{"formula": "orthorhombic BaCaPb", "sg": "Pnma, no. 62", "case": "-1.5% biaxial strain in the (100) plane, other dimensions held", "xc": "r²SCAN", "strain energy E_s [meV/atom]": 4.519, "mean biaxial stress (tension positive) [GPa]": -1.121}
{"formula": "monoclinic MnGeSe₄", "sg": "P2/m, no. 10", "case": "spins alternating (001) planes", "xc": "LDA", "calculated band-gap energy [eV]": 0.00}
{"formula": "hexagonal Sc₃Sb₂Bi", "sg": "P6₃/mmc, no. 194", "xc": "GGA-PBEsol", "density of states within about 0.4 eV of the Fermi energy [states/eV per atom]": 0.275}
{"formula": "delafossite PdCoO2", "sg": "R-3m", "case": "+3% shear strain between [1-100] and [0001]", "xc": "r²SCAN", "average nearest-neighbor distance [Å]": 1.918, "distance from cobalt to the closest atom in its first coordination shell [Å]": 1.890, "distance from cobalt to the furthest atom in its first coordination sphere [Å]": 1.897}